Calculated properties

| formula | system | theory | remark | result |
|---|---|---|---|---|
| (1̄11)-oriented monoclinic HfO₂ after surface hydroxylation (2.3 × 10¹⁴ terminal and 2.3 × 10¹⁴ bridging OH groups/cm²) | surface Hf atom (bonded to 7 O; 1.5 Å below the adsorbate-free surface's top heavy atom) beside intact adsorbed O3, θ = 0.76 nm⁻² | PBEsol ΔSCF on r2SCAN+rVV10 geometries | its lab check passed, but had no case like this; less sure for a transition metal in a compound | Hf 4f7/2 chemical shift referenced to the substrate's own Hf 4f7/2 line 0.30 eV |
| α-cristobalite SiO₂(101) surface with 4.9 single silanol groups per nm² | Hf atom (in C6H17HfN2O; bonded to O and 2 N, and to 2 O of the surface) of the adsorbed product of the step O-Hf(NEtMe)3* + H2O → O-Hf(NEtMe)2(OH)* + HNEtMe (earlier: Hf(NEtMe)4 binds at O-H and loses NEtMe as HNEtMe), θ = 0.61 nm⁻² | PBEsol ΔSCF on r2SCAN+rVV10 geometries | not checked against measurements; the product may have lower forms; less sure for a transition metal in a compound | Hf 4f7/2 BE shift (ref. Hf bound to 4 N in gaseous TEMAH) 0.97 eV |